Q: What does r2SCAN give for Ca2NdNbO6 (P21/c)?
A: The modulus of elasticity in shear is 68 GPa and the elastic modulus is 175 GPa.

Q: What does HSE06 give for Ag8Cu8Zn7HfSn8Se32 (P1)?
A: The computed VBM–CBM gap is 0.17 eV.